Computed values

rev-vdW-DF2//r2SCAN+rVV10 predicts that the reaction N-H* + InMe3 → N-InMe2* + CH4 (first ligand exchange) on Si(100) (2×1) dimer surface, one NH2 and one H per dimer, NH2 on the same-side atom of successive dimers (1.18 nm² slab cell) (remark: not checked against measurements) has an adsorption energy before reaction (negative if bound) of -0.84 eV, a ΔE_rxn from the separated reactants to the separated products of -1.35 eV, a reaction energy from separated reactants to adsorbed products, before desorption of -1.51 eV and a desorption energy E_des (gaseous product) of 0.16 eV.
r2SCAN+rVV10 predicts that the etch step (*O)SiF3 + FNO(g) → *ONO + SiF4(g) (FNO breaking the last Si-O back bond; once the site has reacted with 2 HF) on α-cristobalite SiO2(101) surface with a coverage of 4.9 F/nm² (periodic slab with a lateral area of 1.63 nm²) (remark: not checked against measurements) has a reactant adsorption energy (negative if bound) of -0.55 eV, a ΔE (separated reactants → separated products) of -0.06 eV, a reaction energy E_rxn (separated reactants to separated products, best of the sites sampled) of -0.11 eV, a reaction energy from separated reactants to adsorbed products of -0.40 eV and a desorption energy E_des of the volatile product of 0.34 eV.